Relaxed structures from a DFT study of interstitial O near the interface of ZrO2/SiO2 on Si(001)

They can include metastable forms and reference structures, such as a clean host or a free molecule. Learned potentials proposed many of the starting structures, and made any amorphous part.

A periodic cell (H4O131Si122Zr33), relaxed in r2SCAN:
290
Lattice="10.8885 0 0 0 10.8885 0 1.0815 -0.3679 38.1182" pbc="T T T"
Si 2.123 6.984 0.304
Si 9.601 9.332 0.342
Si 1.739 1.72 0.377
O 3.006 2.724 0.406
Si 4.122 3.9 0.381
O 8.462 8.176 0.366
Si 4.217 9.36 0.404
Si 7.588 1.835 0.545
Si 7.394 6.955 0.495
Si 9.313 3.569 0.606
Si 2.953 0.027 1.639
Si 0.381 8.117 1.6
Si 5.747 8.155 1.735
Si 8.539 0.057 1.781
Si 5.789 2.793 1.765
Si 3.075 5.47 1.845
Si 0.201 2.712 1.864
Si 8.455 5.359 1.854
Si 4.371 1.36 3.012
Si 9.903 6.782 3.04
Si 1.652 9.519 3.03
Si 1.621 4.119 3.11
Si 7.112 9.55 3.061
Si 9.867 1.301 3.241
Si 7.052 4.111 3.225
Si 4.437 6.819 3.165
Si 5.72 0.005 4.438
Si 3.013 2.713 4.431
Si 8.492 8.152 4.412
Si 8.454 2.707 4.526
Si 0.294 5.46 4.512
Si 3.016 8.196 4.46
Si 0.343 10.815 4.528
Si 5.731 5.464 4.585
Si 7.069 1.345 5.828
Si 1.679 1.353 5.833
Si 4.335 4.068 5.84
Si 1.661 6.826 5.824
Si 4.375 9.543 5.831
Si 9.821 9.483 5.833
Si 9.818 4.086 5.858
Si 7.137 6.832 5.851
Si 3.021 0.007 7.226
Si 8.445 -0.024 7.173
Si 0.296 2.707 7.204
Si 5.712 2.712 7.192
Si 8.458 5.442 7.233
Si 2.993 5.45 7.195
Si 0.282 8.138 7.215
Si 5.743 8.178 7.206
Si 9.787 1.343 8.536
Si 4.368 6.793 8.549
Si 4.38 1.372 8.579
Si 1.638 4.099 8.552
Si 7.064 4.067 8.554
Si 9.813 6.798 8.593
Si 1.637 9.511 8.552
Si 7.104 9.533 8.564
Si 5.757 0.012 9.927
Si 11.121 -0.044 9.899
Si 8.408 2.686 9.916
Si 3.02 2.767 9.912
Si 5.71 5.424 9.932
Si 11.16 5.422 9.945
Si 3.012 8.16 9.917
Si 8.434 8.158 9.949
Si 1.62 1.362 11.14
Si 4.411 9.522 11.247
Si 7.081 1.343 11.349
Si 4.376 4.088 11.344
Si 9.74 4.066 11.254
Si 1.641 6.801 11.273
Si 7.048 6.796 11.287
Si 9.765 9.518 11.334
Si 3.023 0.065 12.475
Si 11.107 2.634 12.506
Si 11.162 8.142 12.647
Si 5.731 2.708 12.736
Si 8.389 5.43 12.651
Si 3.01 5.496 12.673
Si 5.727 8.167 12.688
Si 8.376 -0.06 12.761
Si 1.569 4.028 13.776
Si 1.718 9.58 13.801
Si 4.328 1.294 14.008
Si 9.821 1.303 13.992
Si 9.777 6.787 13.996
Si 7.056 4.098 14.109
Si 4.291 6.916 14.097
Si 7.038 9.464 14.21
Si 2.655 2.499 15.14
Si 0.59 0.147 15.225
Si 10.981 5.16 15.161
Si 8.76 2.929 15.29
Si 3.316 8.76 15.305
Si 5.143 10.386 15.322
Si 5.869 5.752 15.379
Si 8.273 7.828 15.513
O 1.602 1.355 15.636
O 9.89 4.046 15.727
O 7.091 6.744 15.803
H 0.894 5.795 16.224
O 3.049 3.313 16.471
O 8.2 2.143 16.596
O 11.225 10.203 16.601
H 5.441 -0.073 16.716
O 5.07 5.424 16.746
O 2.517 8.633 16.746
O 8.949 8.121 16.964
Si 1.304 9.336 17.613
O 6.459 3.57 17.812
Si 2.56 3.375 18.029
O 10.007 5.91 17.972
Si 7.822 2.726 18.082
O 1.038 3.982 18.09
Si 5.295 4.647 18.156
Si 9.787 7.499 18.236
O 11.246 8.204 18.255
O 9.192 3.49 18.534
O 2.621 1.892 18.627
O 3.811 4.204 18.67
Si 10.475 4.51 18.689
O 1.971 10.261 18.739
O 7.336 1.572 19.064
O 5.951 5.567 19.292
Si 2.029 0.753 19.611
O 8.97 7.767 19.613
O 11.399 1.23 19.938
O 6.545 10.125 20.046
O 10.72 4.799 20.235
Si 7.437 0.576 20.343
O 9.042 0.298 20.446
Si 6.352 5.237 20.84
O 2.901 0.581 20.937
Si 10.308 1.043 21.104
O 7.795 4.572 21.088
Si 9.156 8.055 21.218
O 5.234 4.206 21.439
Zr 5.87 8.861 21.426
O 6.334 6.724 21.486
O 10.364 9 21.509
O 7.001 1.21 21.745
O 3.175 5.78 21.658
O 4.002 8.245 21.693
O 9.972 2.452 21.893
Zr 9.696 4.509 21.873
O 7.833 8.648 22.041
O 9.286 6.645 22.055
O 2.825 3.158 22.182
Si 3.837 4.406 22.203
O 1.449 7.68 22.202
O 10.915 0.29 22.401
Si 2.941 7.22 22.357
O 5.178 10.373 22.684
Zr 3.156 1.058 22.878
O 11.265 4.869 23.186
Zr 11.491 9.228 23.169
Zr 7.558 6.727 23.339
O 2.488 9.967 23.372
Zr 6.48 0.868 23.669
O 4.851 2.032 23.697
O 1.533 1.821 23.772
O 3.783 4.676 23.842
O 6.422 5.12 23.79
O 8.815 4.894 23.939
Zr 10.358 1.537 24.045
O 8.335 1.997 24.043
O 3.296 7.282 24.032
O 5.812 7.736 23.955
Zr 1.82 3.835 24.191
Zr 4.318 9.287 24.293
O 11.398 7.812 24.745
O 8.695 7.472 24.828
O 10.573 10.598 24.807
Zr 10.356 5.997 24.858
Zr 7.442 3.643 24.998
Zr 4.966 6.016 24.967
O 6.173 10.129 25.007
O 3.67 0.352 25.194
O 10.913 3.146 25.274
O 1.317 5.467 25.586
O 6.508 1.681 25.659
O 5.554 4.082 25.835
O 2.655 3.031 25.915
Zr 4.512 2.242 26.029
Zr 2.058 7.321 26.109
O 3.644 8.753 26.169
O 6.603 6.318 26.339
O 3.708 6.038 26.557
O 8.524 9.736 26.598
O 9.652 6.009 26.729
Zr 8.218 7.598 26.848
O 7.965 3.769 26.897
Zr 10.423 10.441 26.892
Zr 6.689 10.593 26.924
O 1.409 0.802 26.951
O 9.862 1.507 27.041
O 1.173 9.112 27.009
Zr 2.922 10.43 27.111
Zr 0.839 2.741 27.181
O 4.727 0.641 27.479
Zr 6.377 4.782 27.799
O 6.492 8.741 27.842
O 4.881 3.287 28.039
O 7.289 1.117 28.223
O 1.797 6.867 28.166
O 9.83 7.919 28.2
O 10.302 3.991 28.335
O 2.204 3.655 28.363
Zr 8.854 2.493 28.513
Zr 3.164 5.413 28.538
O 7.751 6.287 28.673
Zr 9.744 5.888 28.967
O 5.109 6.044 28.969
O 10.492 10.347 28.958
O 2.708 9.689 29.063
Zr 11.586 8.512 29.156
Zr 5.561 1.764 29.282
O 11.555 1.863 29.437
O 7.196 3.496 29.41
Zr 6.022 7.781 29.566
O 5.599 -0.221 29.933
O 3.579 1.452 29.854
Zr 2.156 2.866 30.32
O 10.914 6.909 30.277
O 9.091 1.882 30.416
O 2.772 4.979 30.406
Zr 3.826 10.328 30.63
Zr 10.701 0.463 30.761
O 7.386 7.915 30.915
O 4.592 8.365 30.882
O 9.301 4.679 30.985
O 11.496 9.359 31.036
O 5.628 2.664 31.176
Zr 7.688 3.231 31.493
O 11.732 3.761 31.661
O 1.644 0.903 31.817
O 3.239 3.228 32.237
Si 10.413 4.536 32.154
O 2.188 7.276 32.346
O 9.586 -0.016 32.394
O 4.186 0.895 32.446
Zr 11.062 7.93 32.421
Si 4.643 2.484 32.467
O 6.957 4.785 32.473
Zr 2.399 5.215 32.526
Si 7.583 8.218 32.491
O 7.541 1.606 32.613
O 4.292 5.885 32.605
O 3.054 9.734 32.661
O 11.043 5.858 32.813
O 9.093 7.858 32.811
O 7.205 9.769 32.816
Zr 4.058 7.768 32.943
Si 2.684 0.391 32.978
Si 8.15 0.201 33.102
O 6.415 7.303 33.317
O 9.837 3.584 33.377
O 5.332 2.819 33.822
Si 6.624 5.665 33.767
O 11.366 8.901 34.196
O 2.429 0.878 34.474
O 2.302 5.298 34.548
O 8.044 5.77 34.554
O 8.161 0.321 34.739
Si 10.341 3.474 34.945
O 5.628 5.009 34.853
O 3.684 7.531 34.928
O 11.842 2.88 35.196
Si 5.333 3.441 35.389
Si 2.35 2.099 35.551
Si 2.638 6.476 35.568
Si 11.076 8.33 35.649
O 9.256 2.531 35.659
O 3.706 2.949 35.662
O 10.235 4.933 35.657
Si 9.055 6.047 35.728
O 9.664 7.53 35.685
Si 7.968 1.552 35.758
O 6.593 2.358 35.784
O 1.336 7.304 36.114
O 10.993 9.4 36.932
O 2.178 1.311 37.011
O 3.038 5.813 37.048
O 5.483 4.069 37.057
O 8.235 5.937 37.16
O 8.155 0.873 37.253
H 5.936 9.571 37.316
H 10.981 3.655 37.456
O 4.202 7.857 38.105

A periodic cell (H4O131Si122Zr33), relaxed in r2SCAN:
290
Lattice="10.8885 0 0 0 10.8885 0 1.0815 -0.3679 38.1182" pbc="T T T"
O 2.841 2.736 0.148
O 8.306 8.122 0.225
Si 4.017 3.866 0.286
Si 9.444 9.284 0.293
Si 1.581 1.738 0.426
Si 1.985 7.051 0.403
Si 4.088 9.389 0.436
Si 7.185 6.984 0.527
Si 7.486 1.808 0.586
Si 9.166 3.584 0.624
Si 2.814 0.059 1.628
Si 0.228 8.159 1.565
Si 8.464 0.034 1.737
Si 5.656 2.797 1.669
Si 3.017 5.466 1.738
Si 8.296 5.392 1.818
Si 5.618 8.206 1.77
Si 0.089 2.769 1.867
Si 4.257 1.388 2.992
Si 9.772 6.803 3.019
Si 1.518 9.541 3.019
Si 1.548 4.162 3.087
Si 4.327 6.81 3.149
Si 7.019 9.584 3.071
Si 9.77 1.305 3.213
Si 6.912 4.114 3.179
Si 5.614 0.039 4.405
Si 2.915 2.745 4.396
Si 2.899 8.197 4.407
Si 8.391 8.175 4.391
Si 0.243 -0.043 4.513
Si 8.336 2.716 4.461
Si 0.203 5.497 4.459
Si 5.632 5.476 4.557
Si 1.594 1.38 5.81
Si 6.969 1.372 5.805
Si 4.238 4.088 5.824
Si 9.721 4.1 5.796
Si 7.045 6.845 5.828
Si 1.556 6.853 5.804
Si 9.723 9.506 5.818
Si 4.272 9.551 5.785
Si 8.35 0.005 7.137
Si 2.938 0.025 7.183
Si 5.625 2.738 7.162
Si 11.09 2.736 7.155
Si 2.898 5.479 7.158
Si 8.381 5.458 7.187
Si 5.65 8.2 7.161
Si 11.082 8.167 7.187
Si 4.303 1.386 8.549
Si 9.705 1.368 8.501
Si 1.55 4.123 8.517
Si 6.988 4.09 8.523
Si 4.283 6.816 8.517
Si 1.558 9.536 8.525
Si 7.016 9.554 8.53
Si 9.733 6.815 8.563
Si 5.683 0.032 9.896
Si 11.045 -0.013 9.856
Si 8.337 2.715 9.879
Si 2.944 2.791 9.863
Si 11.087 5.45 9.912
Si 5.638 5.453 9.889
Si 2.94 8.186 9.883
Si 8.357 8.185 9.905
Si 1.551 1.388 11.102
Si 9.674 4.091 11.226
Si 1.575 6.827 11.247
Si 4.344 9.541 11.226
Si 7.017 1.366 11.316
Si 4.307 4.111 11.301
Si 6.98 6.822 11.253
Si 9.695 9.544 11.296
Si 2.958 0.093 12.43
Si 11.051 2.663 12.466
Si 2.955 5.519 12.636
Si 8.33 5.468 12.608
Si 11.099 8.181 12.609
Si 8.319 -0.031 12.729
Si 5.668 2.735 12.689
Si 5.672 8.187 12.663
Si 1.521 4.046 13.746
Si 1.66 9.614 13.775
Si 4.27 1.316 13.963
Si 9.775 1.332 13.964
Si 9.724 6.823 13.966
Si 7.005 4.126 14.064
Si 4.247 6.92 14.079
Si 6.992 9.488 14.19
Si 2.617 2.522 15.101
Si 10.931 5.191 15.108
Si 0.551 0.19 15.197
Si 8.72 2.976 15.228
Si 3.27 8.773 15.248
Si 5.843 5.769 15.35
Si 5.083 10.404 15.275
Si 8.232 7.854 15.496
O 1.56 1.396 15.649
O 9.837 4.093 15.716
O 7.051 6.772 15.803
H 0.835 5.821 16.187
O 3.058 3.336 16.438
O 8.167 2.206 16.561
O 11.19 10.247 16.593
H 5.354 -0.051 16.676
O 2.475 8.639 16.71
O 5.107 5.412 16.76
O 8.901 8.111 16.983
Si 1.277 9.359 17.56
Si 2.587 3.392 17.985
O 6.476 3.57 17.956
O 10.021 5.928 18.017
Si 7.862 2.737 18.059
O 1.065 3.993 18.097
Si 5.306 4.665 18.17
Si 9.776 7.518 18.227
O 11.217 8.253 18.26
O 9.23 3.488 18.542
O 2.662 1.907 18.596
O 3.82 4.216 18.675
Si 10.504 4.515 18.672
O 1.974 10.261 18.707
O 7.468 1.523 19.023
O 5.922 5.604 19.339
Si 2.067 0.757 19.544
O 8.997 7.758 19.658
O 0.567 1.254 19.936
O 6.646 10.11 20.028
O 10.746 4.771 20.242
Si 7.538 0.566 20.308
O 9.127 0.245 20.498
Si 6.388 5.213 20.845
O 2.952 0.569 20.88
Si 10.395 1.021 21.108
O 7.84 4.564 21.09
Si 9.206 8.015 21.253
Zr 5.978 8.825 21.361
O 5.315 4.156 21.485
O 6.374 6.674 21.567
O 10.405 8.957 21.594
O 7.085 1.23 21.702
O 3.281 5.753 21.744
O 10.035 2.412 21.925
Zr 9.732 4.471 21.854
O 4.132 8.233 21.966
O 9.337 6.61 22.111
O 7.869 8.611 22.072
O 2.884 3.14 22.197
Si 3.928 4.358 22.254
O 1.543 7.645 22.26
O 11.054 0.28 22.397
Si 3.023 7.167 22.47
O 5.343 10.32 22.64
Zr 3.184 1.016 22.8
O 11.316 4.808 23.191
Zr 0.689 9.22 23.19
Zr 7.598 6.646 23.395
O 2.582 9.953 23.358
Zr 6.603 0.864 23.607
O 4.905 1.959 23.671
O 1.637 1.799 23.806
O 3.888 4.576 23.913
O 6.48 5.016 23.912
Zr 10.451 1.533 24.037
O 8.875 4.88 23.99
O 8.436 2.001 24.081
O 3.357 7.187 24.138
O 5.898 7.627 24.124
Zr 1.875 3.823 24.208
Zr 4.442 9.204 24.228
Zr 10.449 6.025 24.802
O 8.76 7.478 24.842
O 11.482 7.843 24.782
O 10.668 10.605 24.836
O 6.258 10.151 24.96
Zr 7.547 3.629 25.141
Zr 5.054 5.932 25.087
O 3.738 0.299 25.184
O 11.011 3.086 25.323
O 1.406 5.469 25.54
O 6.606 1.684 25.63
Zr 4.555 2.209 25.818
O 2.729 3.035 25.978
O 5.615 4.015 26.053
Zr 2.146 7.31 26.134
O 3.749 8.738 26.148
O 6.758 6.258 26.4
O 8.616 9.789 26.593
O 3.776 6.001 26.654
O 9.803 5.987 26.678
Zr 6.823 -0.216 26.858
Zr 8.323 7.606 26.858
Zr 10.536 10.403 26.913
O 1.504 0.785 27.018
O 8.042 3.737 27.041
O 1.325 9.133 27.009
Zr 3.066 10.457 27.039
O 9.955 1.46 27.148
Zr 0.961 2.734 27.226
O 4.738 0.899 27.467
O 6.524 8.839 27.688
Zr 6.545 4.921 28.02
O 10.022 7.977 28.06
O 1.855 6.818 28.173
O 7.294 1.145 28.313
O 10.445 3.93 28.324
O 2.32 3.656 28.482
Zr 8.937 2.481 28.571
O 4.935 3.688 28.597
Zr 3.385 5.434 28.599
O 8.077 6.2 28.666
Zr 10.009 5.887 28.849
O 5.282 6.422 28.875
O 2.839 9.636 29.024
O 10.608 10.317 29.032
Zr 0.863 8.527 29.136
Zr 5.619 1.878 29.354
O 11.679 1.843 29.54
Zr 5.79 8.323 29.535
O 7.334 3.478 29.562
O 5.427 10.507 29.81
O 3.715 1.497 30.033
O 10.985 7.024 30.271
Zr 2.24 2.855 30.396
O 9.197 1.809 30.479
O 2.221 5.149 30.488
O 3.57 5.73 30.636
O 7.394 8.203 30.564
Zr 3.625 10.349 30.695
Zr 10.836 0.435 30.795
O 9.6 4.595 30.931
O 4.48 8.504 31.119
O 0.959 9.378 31.068
O 5.869 2.475 31.413
Zr 7.933 3.255 31.596
O 1.916 0.889 31.774
O 1.048 3.572 32.001
O 3.578 3.493 32.086
Si 7.686 8.417 32.139
Si 10.601 4.468 32.189
O 7.035 4.95 32.26
Zr 11.147 7.892 32.347
O 9.149 7.875 32.432
O 9.84 0.044 32.507
O 2.399 7.266 32.517
O 7.408 9.966 32.511
Si 4.827 2.651 32.651
Zr 2.561 5.225 32.683
O 11.237 5.824 32.781
O 7.809 1.723 32.858
O 3.202 9.887 32.905
O 6.502 7.596 32.973
Si 8.364 0.242 33.141
O 4.193 1.207 33.055
Si 2.71 0.517 33.168
Zr 4.075 8.004 33.213
O 9.716 3.637 33.31
Si 6.373 5.948 33.316
O 4.725 5.967 33.261
O 5.394 3.345 34.016
O 11.175 8.741 34.152
O 1.882 0.808 34.489
O 2.381 5.233 34.63
O 7.201 5.823 34.712
O 8.213 0.066 34.763
Si 9.952 3.455 34.958
O 3.385 7.646 35.064
O 11.474 2.894 35.295
O 8.756 2.52 35.479
O 3.447 2.566 35.51
Si 5.075 2.819 35.546
O 9.632 4.925 35.541
O 9.233 7.483 35.458
Si 1.923 1.967 35.635
Si 10.724 8.164 35.581
O 6.158 1.591 35.693
Si 8.476 6.07 35.696
Si 2.402 6.48 35.667
Si 7.769 1.257 35.763
O 11.789 7.009 35.965
O 5.408 3.819 36.797
O 10.773 9.253 36.817
O 1.854 1.26 37.094
O 2.835 5.886 37.118
O 7.831 6.015 37.187
O 8.096 0.794 37.267
H 5.818 9.586 37.34
H 10.742 3.643 37.42
O 4.089 7.881 38.083

A periodic cell (H4O131Si122Zr33, charge -2), relaxed in r2SCAN:
290
Lattice="10.8885 0 0 0 10.8885 0 1.0815 -0.3679 38.1182" pbc="T T T"
O 2.839 2.705 0.221
O 8.322 8.143 0.221
Si 4.022 3.827 0.306
Si 9.489 9.273 0.292
Si 1.571 1.701 0.418
Si 2.004 7.012 0.364
Si 7.193 6.984 0.378
Si 4.089 9.384 0.425
Si 7.518 1.8 0.602
Si 9.188 3.571 0.621
Si 2.813 0.037 1.635
Si 0.245 8.114 1.558
Si 8.49 0.013 1.742
Si 5.669 2.768 1.683
Si 3.026 5.444 1.736
Si 8.276 5.396 1.747
Si 5.639 8.175 1.711
Si 0.096 2.745 1.871
Si 4.263 1.36 2.997
Si 9.76 6.774 2.992
Si 1.526 9.506 3.016
Si 7.027 9.552 3.044
Si 1.556 4.14 3.085
Si 4.347 6.798 3.125
Si 9.78 1.288 3.224
Si 6.926 4.112 3.157
Si 5.623 0.004 4.395
Si 2.923 2.724 4.397
Si 0.195 5.472 4.445
Si 2.915 8.173 4.4
Si 8.395 8.151 4.377
Si 8.342 2.708 4.455
Si 5.642 5.462 4.544
Si 0.254 10.819 4.513
Si 1.602 1.356 5.812
Si 6.973 1.351 5.793
Si 4.248 4.071 5.818
Si 9.727 4.079 5.8
Si 1.558 6.827 5.79
Si 7.053 6.825 5.824
Si 4.282 9.526 5.786
Si 9.726 9.481 5.812
Si 8.354 -0.016 7.133
Si 2.947 0.003 7.186
Si 0.208 2.712 7.158
Si 5.63 2.715 7.159
Si 8.386 5.438 7.189
Si 2.9 5.456 7.154
Si 11.088 8.143 7.182
Si 5.657 8.176 7.164
Si 9.709 1.344 8.504
Si 1.556 4.099 8.522
Si 6.993 4.066 8.525
Si 4.286 6.793 8.517
Si 1.563 9.512 8.525
Si 7.022 9.533 8.534
Si 4.308 1.367 8.553
Si 9.739 6.793 8.566
Si 5.687 0.012 9.902
Si 11.05 -0.037 9.862
Si 8.342 2.691 9.884
Si 2.947 2.769 9.875
Si 5.639 5.429 9.893
Si 11.09 5.425 9.92
Si 2.943 8.164 9.887
Si 8.361 8.16 9.914
Si 1.551 1.364 11.116
Si 9.677 4.064 11.239
Si 4.345 9.521 11.232
Si 7.021 1.346 11.326
Si 4.311 4.09 11.314
Si 1.579 6.803 11.254
Si 6.982 6.793 11.263
Si 9.702 9.52 11.305
Si 2.957 0.068 12.445
Si 11.052 2.638 12.487
Si 8.326 5.432 12.626
Si 2.958 5.501 12.65
Si 11.105 8.154 12.62
Si 8.325 -0.053 12.737
Si 5.674 2.716 12.705
Si 5.672 8.166 12.668
Si 1.526 4.026 13.764
Si 1.66 9.589 13.795
Si 4.271 1.297 13.973
Si 9.772 1.306 13.987
Si 9.725 6.791 13.971
Si 7.003 4.096 14.101
Si 4.248 6.909 14.094
Si 6.998 9.463 14.192
Si 2.623 2.505 15.125
Si 10.928 5.164 15.126
Si 0.549 0.163 15.219
Si 8.714 2.933 15.279
Si 3.276 8.768 15.277
Si 5.095 10.389 15.281
Si 5.835 5.756 15.372
Si 8.242 7.831 15.503
O 1.56 1.375 15.639
O 9.837 4.061 15.72
O 7.057 6.752 15.802
H 0.835 5.802 16.196
O 3.053 3.299 16.468
O 8.19 2.155 16.613
O 11.204 10.241 16.621
H 5.376 -0.063 16.679
O 2.5 8.667 16.743
O 5.076 5.43 16.77
O 8.928 8.101 16.967
Si 1.294 9.369 17.613
O 6.48 3.587 17.861
Si 2.579 3.371 18.025
O 10.025 5.92 18.009
Si 7.845 2.739 18.102
O 1.059 3.986 18.099
Si 5.309 4.662 18.177
Si 9.787 7.511 18.237
O 11.237 8.232 18.255
O 9.222 3.495 18.547
O 2.643 1.896 18.645
O 3.826 4.202 18.678
Si 10.502 4.515 18.702
O 1.966 10.271 18.762
O 7.377 1.599 19.114
O 5.954 5.581 19.328
Si 2.062 0.76 19.639
O 8.993 7.781 19.636
O 11.443 1.253 19.994
O 6.599 10.154 20.09
O 10.758 4.786 20.253
Si 7.486 0.608 20.396
O 9.09 0.317 20.488
Si 6.399 5.245 20.864
O 2.946 0.589 20.963
O 7.848 4.586 21.101
Si 10.353 1.057 21.156
Si 9.214 8.06 21.238
O 5.294 4.21 21.483
O 6.393 6.728 21.524
Zr 5.946 8.871 21.455
O 10.427 9.001 21.522
O 3.247 5.79 21.701
O 4.078 8.26 21.747
O 7.065 1.228 21.808
O 10.018 2.463 21.948
Zr 9.75 4.515 21.903
O 9.346 6.651 22.079
O 7.9 8.653 22.077
O 2.883 3.174 22.231
O 1.52 7.693 22.22
Si 3.903 4.414 22.256
Si 3.01 7.231 22.396
O 10.952 0.295 22.452
O 5.289 10.358 22.739
Zr 3.208 1.073 22.917
O 11.323 4.861 23.22
Zr 0.662 9.236 23.19
Zr 7.622 6.722 23.378
O 2.548 9.971 23.397
Zr 6.545 0.881 23.745
O 4.905 2.025 23.711
O 1.588 1.833 23.813
O 6.479 5.116 23.838
O 3.851 4.687 23.893
O 8.872 4.901 23.969
O 5.889 7.735 24.021
Zr 10.416 1.555 24.11
O 8.402 2.015 24.109
O 3.361 7.288 24.066
Zr 1.884 3.845 24.245
Zr 4.393 9.285 24.318
O 11.449 7.816 24.751
Zr 10.411 5.998 24.892
O 8.754 7.473 24.867
O 10.624 10.607 24.853
Zr 5.044 6.02 25.032
Zr 7.495 3.66 25.075
O 6.19 10.159 25.126
O 3.702 0.371 25.205
O 10.986 3.16 25.339
O 1.385 5.487 25.608
O 6.55 1.744 25.683
O 5.6 4.104 25.919
O 2.721 3.052 25.973
Zr 4.587 2.265 26.115
Zr 2.116 7.346 26.116
O 3.706 8.763 26.181
O 6.709 6.269 26.382
O 3.762 6.069 26.588
O 8.549 9.745 26.666
O 9.73 5.991 26.761
Zr 8.274 7.6 26.902
Zr 10.448 10.445 26.934
O 1.453 0.833 26.992
O 8.036 3.755 26.968
O 1.228 9.14 26.993
O 9.926 1.516 27.097
Zr 2.968 10.465 27.064
Zr 6.673 10.498 27.091
Zr 0.923 2.771 27.259
O 4.744 0.661 27.518
Zr 6.455 4.774 27.902
O 6.537 8.626 27.854
O 4.997 3.242 28.124
O 1.862 6.91 28.171
O 9.935 7.934 28.19
O 7.346 1.101 28.273
O 2.317 3.714 28.432
O 10.383 3.977 28.373
Zr 8.894 2.482 28.557
Zr 3.26 5.494 28.578
O 7.878 6.281 28.74
Zr 9.863 5.894 28.983
O 5.199 6.007 29
O 2.77 9.694 29.027
O 10.609 10.372 28.993
Zr 11.679 8.544 29.155
Zr 5.679 1.771 29.432
O 11.721 1.918 29.51
O 7.271 3.471 29.519
O 5.583 -0.234 29.843
Zr 6.258 7.761 29.768
O 3.726 1.508 30.037
O 11.031 6.948 30.29
O 9.209 1.824 30.442
Zr 2.322 2.936 30.389
O 2.838 5.117 30.463
O 7.655 8.883 30.494
Zr 3.843 10.266 30.591
Zr 10.866 0.497 30.789
O 9.526 4.684 30.981
O 4.678 8.404 30.951
O 11.714 9.394 31.053
O 5.878 2.411 31.444
O 7.076 6.824 31.517
Zr 7.92 3.223 31.641
O 1.869 0.983 31.796
O 1.08 3.771 31.857
Si 7.626 8.483 32.127
O 3.587 3.467 32.168
Si 10.599 4.559 32.185
O 2.464 7.299 32.409
Zr 11.107 7.947 32.38
O 9.917 0.157 32.532
O 6.944 4.619 32.486
O 9.155 8.037 32.521
Zr 2.61 5.312 32.577
O 7.44 10.055 32.63
Si 4.852 2.643 32.696
O 3.263 9.895 32.723
O 11.212 5.895 32.84
O 4.8 6.044 32.942
O 7.856 1.762 32.974
Si 6.504 6.145 32.97
Si 2.742 0.508 33.09
O 4.224 1.194 33.096
Si 8.44 0.274 33.185
Zr 4.218 8.043 33.188
O 9.825 3.611 33.299
O 6.332 7.986 33.296
O 5.379 3.317 34.083
O 11.354 8.809 34.18
O 7.43 6.039 34.406
O 1.963 0.735 34.479
O 2.487 5.225 34.575
O 8.394 0.112 34.829
Si 10.021 3.475 34.941
O 3.527 7.611 35.04
O 11.528 2.855 35.305
O 9.723 4.97 35.486
Si 8.576 6.156 35.515
O 9.408 7.544 35.465
Si 1.962 1.895 35.615
O 3.486 2.489 35.608
O 8.817 2.593 35.553
Si 5.107 2.771 35.574
Si 2.529 6.456 35.609
Si 10.892 8.202 35.581
O 6.234 1.582 35.745
Si 7.856 1.293 35.77
O 1.058 7.043 35.986
O 5.426 3.776 36.844
O 10.904 9.266 36.855
O 7.869 6.085 37.015
O 1.854 1.201 37.1
O 2.933 5.841 37.085
O 8.154 0.806 37.289
H 5.804 9.6 37.334
H 10.785 3.605 37.419
O 4.079 7.882 38.103
